1. adsorbate-free Co(0001), surface Co atom (bonded to 9 Co, and to Mo of the adsorbate; level with the adsorbate-free surface's top heavy atom) beside reacted MoO2Cl2 (split into ClMoO2 (on Co) and Cl (on Co)), areal coverage of 1.19 per square nanometer: r²SCAN on r²SCAN+rVV10 geometries (remark: other products may be lower) Bader effective charge of cobalt in the ground state -0.26 e, net Bader charge of the core-ionized cobalt atom, core-hole charge included -0.31 e, ground-state μ_spin(Co) 1.48 μ_B, local spin moment m_s(Co) with the core hole present 0.30 μ_B
2. MoC (molybdenum monocarbide) [P6̄m2, no. 187], cobalt at an interstitial site: DFT-r2SCAN QTAIM atomic charge q(Co) -0.15 e, atomic magnetic moment of cobalt 0.0 μ_B, relaxation volume 13.2 Å³, minimum Co-C distance 1.83 Å, minimum Co-Mo distance 2.32 Å
3. NbN (niobium nitride) [P6̄m2, no. 187], cobalt at an interstitial site: DFT-r2SCAN QTAIM atomic charge q(Co) -0.28 e, atomic magnetic moment of cobalt 0.0 μ_B, relaxation volume 13.4 Å³, minimum Co-N distance 1.86 Å, minimum Co-Nb distance 2.34 Å
4. bare CoSi2(111), ending in a Si-Co-Si trilayer, surface Co atom (bonded to 7 Si, and to Ge of the adsorbate; 0.4 Å below the adsorbate-free surface's top heavy atom) beside reacted GeCl4 (split into Cl3Ge (on Co and Si) and Cl (on Co and Si)), coverage 0.91 per nm²: r²SCAN on r²SCAN+rVV10 geometries (remark: other products may be lower) Bader effective charge of cobalt in the ground state -0.94 e, net Bader charge of the core-ionized cobalt atom, core-hole charge included -0.67 e
5. additional cobalt atom in the amorphous CaMgSi₂O₆ matrix, defect charge +3, energetically preferred site of each cell, arithmetic mean over cells: DFT-r2SCAN (remark: a learned potential made the glass) Bader effective charge of Co, positive for electron loss 1.69 e, spin moment of the whole cell (N↑ − N↓) 4 μ_B
6. Ta (tantalum) [Im3̄m, no. 229], interstitial cobalt (Coᵢ) diffusion: DFT-r2SCAN Q_B(Co, TS) from Bader charge analysis -1.33 e, μ(Co) at the transition state 0.0 μ_B, V_rel (saddle point) 16.3 Å³, closest Co-Ta contact in the saddle-point configuration 2.19 Å
7. one cobalt atom on an unsupported 1H-phase MoSe₂ monolayer with one selenium vacancy on the upper side, adsorption minimum, atom coming from beneath the sheet: r²SCAN+rVV10 Bader effective charge of Co, positive for electron loss 0.54 e, Hirshfeld spin moment of Co 1.80 μ_B, spin moment of the whole cell (N↑ − N↓) 1 μ_B, minimum Co–Se distance 2.29 Å, minimum Co–Mo distance 2.67 Å
8. V₂N (divanadium nitride) [P3̄1m, no. 162], cobalt diffusion via vacancies, occupying the V lattice site, associated with a missing V atom: DFT-r2SCAN Bader charge on Co in the most stable configuration 0.21 e, Co magnetic moment in the lowest-energy configuration 1.16 μ_B, ΔV_rel (ground state) -4.4 Å³, closest Co-N contact in the lowest-energy structure 1.90 Å
9. one Co atom on free-standing nanoporous graphene with a pore made by removing one carbon hexagon, its 6 rim atoms replaced by N, at its landing site: r²SCAN+rVV10 Bader effective charge of Co, positive for electron loss 1.00 e, minimum Co–N distance 2.00 Å
10. an extra Co atom in hydrogenated amorphous silicon carbonitride (SiCN:H) with 39% H, charge 0, mean over cells' lowest sites: DFT-r2SCAN (remark: the glass is a bond-switching model) Bader effective charge of Co, positive for electron loss 0.45 e, spin moment of the whole cell (N↑ − N↓) 1.5 μ_B
11. MoP (molybdenum phosphide) [P6̄m2, no. 187], cobalt diffusion via vacancies, occupying the Mo lattice site, associated with a missing Mo atom: DFT-r2SCAN Q_B(Co, TS) from Bader charge analysis 0.43 e, μ(Co) at the transition state 1.43 μ_B, V_rel (saddle point) 1.4 Å³, closest Co-P contact in the saddle-point configuration 2.40 Å
12. VN (vanadium nitride) [P6̄m2, no. 187], cobalt diffusion via vacancies, occupying the V lattice site, associated with a missing V atom: DFT-r2SCAN Bader charge on Co in the most stable configuration 0.88 e, Co magnetic moment in the lowest-energy configuration 1.87 μ_B, ΔV_rel (ground state) -2.2 Å³, closest Co-N contact in the lowest-energy structure 2.10 Å, closest Co-V contact in the lowest-energy structure 2.60 Å